{"compound": "U₄Te₃O₄", "space_group": "I4/mmm", "system": "+4.5% uniaxial strain along [001]", "method": "r2SCAN", "net spin moment [Bohr magnetons per atom]": 0.9}
{"compound": "AlGaTeSSe", "space_group": "Pc", "system": "+2.25% shear strain between [100] and [010]", "method": "PBEsol", "CBM effective mass [m_e]": 0.89}
{"compound": "Co₄Ru₅Nb₃", "space_group": "Pmmm", "method": "MS1", "atomic volume [Å³/atom]": 13}
{"compound": "Bi₃O", "space_group": "P6₃/mcm", "method": "LDA", "remark": "doubtful: it includes the strain energy of another functional's geometry", "ΔEf [eV/atom]": -0.4}
{"compound": "Rh₄Co", "space_group": "I4/m", "system": "on the lattice of IrRh4", "method": "PBEsol+SOC", "net spin moment [Bohr magnetons per atom]": 0.5}
{"compound": "YRuIr", "space_group": "Imma", "system": "-3.6% biaxial strain in the (001) plane", "method": "PBEsol", "atomic volume [Å³/atom]": 17}
{"compound": "KRb3Li4Te4", "space_group": "I4mm", "system": "-1% biaxial strain in the (001) plane", "method": "HSE06", "strain along the (001) plane normal [%]": 0.931}
{"compound": "NiRuTiSi₃", "space_group": "Pm", "method": "MACE-MPA-0 (machine-learned potential)", "VRH shear modulus G [GPa]": 49.13, "Young's modulus (Voigt–Reuss–Hill average) [GPa]": 134.0, "Poisson's ratio from the Hill-averaged bulk and shear moduli": 0.364, "polycrystalline longitudinal sound velocity [km s⁻¹]": 6.114, "transverse acoustic velocity vT in polycrystalline form [km s⁻¹]": 2.829, "Debye temperature ΘD from the average sound velocity [K]": 401.9}
{"compound": "CsIO₃", "space_group": "R3m", "system": "-0.8% biaxial strain in the (0001) plane", "method": "PBEsol", "strain energy per atom [meV/atom]": 0.584, "mean in-plane stress σ∥ (positive = tensile) [GPa]": -0.498}
{"compound": "Ni₂ZrSi₂", "space_group": "I4/mmm", "method": "HSE06", "density of states within about 0.2 eV of the Fermi energy [states/eV per atom]": 0.344}
{"compound": "zircon-type CrLuO₄", "system": "spins alternating (001) planes", "method": "HSE06", "largest atomic spin magnetic moment [μ_B]": 0.998}
{"compound": "CuLiMgSiSTe₃", "space_group": "P1", "method": "r2SCAN", "ΔEf [eV/atom]": -0.7}